Calculated properties

r2SCAN+D3(BJ) run on beta-GaS [P63/mmc], Ge substituting for Ga, 1 in 16 (remark: doubtful) finished: substitution energy = 2.22 eV
r2SCAN run on HfNiSi2 [P4/nmm], Co substituting for Ni, 1 in 8 finished: lattice parameter along the a axis = 3.670 Å, lattice parameter c = 8.770 Å, average bond length at the dopant site (12 nearest neighbors) = 2.604 Å, volume change per atom = -0.024 %
r2SCAN+rVV10 run on monoclinic Y2O3, Pb incorporated on the Y sublattice (site 2 of 3), 1 in every 12 substituted finished: total magnetization of the cell = 1 Bohr magnetons, largest single-site spin moment (m_max) = 0.181 Bohr magnetons
PBEsol run on Li3PO4 [I-42m, no. 121] finished: theoretical energy gap = 5.93 eV; vs lab value: Li3PO4 (γ, Pnma): band gap = 8.0 eV (single crystal)